compound  space group  case  method  result
trigonal CeMnBr6  P-31m  -  HSE  highest Mn on-site moment magnitude within atom-centered spheres 4.53 Bohr magnetons
monoclinic La6RuIr2  P21/c  Ru-99 Moessbauer spectrometry  r²SCAN  isomer shift at Ru nuclei with respect to a metallic Ru absorber 0.42 mm/s; signed quadrupole coupling constant (QCC) of Ru -0.27 mm/s; Ru-site V_zz -3.52 ×10²¹ V/m²; asymmetry parameter η of the Ru EFG tensor 0.36
La2AgAu3Ge4  P-4m2  -  r²SCAN  ε″ (interband, 3 eV) 13; ε″ (interband, 5 eV) 7.2
orthorhombic Zr3FeZn2  Cmmm  -  r²SCAN  bare plasma frequency ω_pl 2.49 eV; √⟨v_F²⟩ 2.84 ×10⁵ m/s; ρ·λ 24.3 ×10⁻¹⁶ Ω m²; lowest plasma frequency ω_p 2.11 eV; maximum plasma frequency 2.72 eV; ρ_0λ along the best axis 20.2 ×10⁻¹⁶ Ω m²
orthorhombic La2AlTe  Cmcm  -  r2SCAN+rVV10  Al-site V_zz -1.26 ×10²¹ V/m²; asymmetry parameter η of the Al EFG tensor 0.72; absolute value of eQV_zz/h at the aluminum nucleus 4.48 MHz; highest-frequency Al NQR line 1.24 MHz; Te-site V_zz -2.94 ×10²¹ V/m²; asymmetry parameter η of the Te EFG tensor 0.57
triclinic Fe3Cr2V(PO4)6  P1  -  r2SCAN+U  net magnetic moment μ 0.08 μB per atom
monoclinic Tl2CeGeS4  P2/m  -  r2SCAN+rVV10 shifted to the HSE06 gap  refractive index n (λ → ∞) 3.21; optical dielectric constant 10.3; refractive index at a wavelength of 589 nm 3.39; long-wavelength birefringence 0.166; birefringence (λ = 589 nm) 0.195; absorption threshold for vertical transitions at α = 1 μm⁻¹ 1.19 eV
CoPd4Pt  C2/m  -  r²SCAN  m(Co) 2.37 Bohr magnetons; m(Pt) 0.40 Bohr magnetons
monoclinic RbNaAuAs  P21/m  -  r2SCAN+rVV10  calculated minimum direct band gap with spin-orbit coupling 0.93 eV
tetragonal TiV2Mo  P4/mmm  -  r²SCAN  free-carrier plasma energy without interband screening 5.00 eV; first (lowest) plasmon energy 10.52 eV; −ε′/ε″ (633 nm) 0.03; fraction of incident sunlight absorbed by an opaque specimen 37 %; daylight transmittance of a 10 nm film 18 %; absorptive part ε_2 of the interband dielectric function averaged from 800 to 2500 nm 47
monoclinic CrRhO4  P21/c  -  r2SCAN+U  number of 3d electrons per chromium atom in filled states 4.0; DOS-weighted average of E − E_F over occupied Cr 3d states -3.24 eV; number of 4d electrons per rhodium atom in filled states 6.9; DOS-weighted average of E − E_F over occupied Rh 4d states -3.41 eV; number of 2p electrons per oxygen atom in filled states 4.8; DOS-weighted average of E − E_F over occupied O 2p states -4.01 eV
trigonal Ac2GeBr2  P-3m1  -  r2SCAN+rVV10  atomic volume 36.1 Å³ per atom
rhombohedral AcHICl  R3m  -  r2SCAN shifted to the HSE06 gap + spin-orbit coupling  refractive index n (λ → ∞) 2.02; optical dielectric constant 4.10; refractive index at a wavelength of 589 nm 2.08; long-wavelength birefringence 0.050; birefringence (λ = 589 nm) 0.058; Abbe coefficient 25
tetragonal TaV2Ga  P4/mmm  -  r²SCAN  partial DOS of Ta 5d states at E_F per eV and Ta atom 0.38; partial DOS of V 3d states at E_F per eV and V atom 0.32; partial DOS of Ga 4s states at E_F per eV and Ga atom 0.001; partial DOS of Ga 4p states at E_F per eV and Ga atom 0.030
monoclinic CH5N7O3  C2/c  -  r2SCAN+rVV10 shifted to the HSE06 gap  refractive index n (λ → ∞) 1.67; optical dielectric constant 2.80; refractive index at a wavelength of 589 nm 1.70; long-wavelength birefringence 0.212; birefringence (λ = 589 nm) 0.225; Abbe coefficient 40
Cm(OH)2Br  P21/m  -  r²SCAN  energy above the convex hull 0.0 meV per atom; energy of cohesion 4.67 eV/atom; ρ_calc 7.49 g/cm^3; net magnetisation 0.00 μB per formula unit; ΔH_f (incl. SOC) -2.075 eV/atom